First-principles data

Task: estimate the PBE+D3(BJ) result for a two-dimensional crystal of ordered PtSe₀.₅Te₀.₅ (two layers, turned 180°, Se over Te) (remark: doubtful).
Answer: work function 4.54 eV

Q: What does LDA+SOC give for a two-dimensional crystal of zirconium disulphide (ZrS₂)?
A: The electron affinity is 5.57 eV.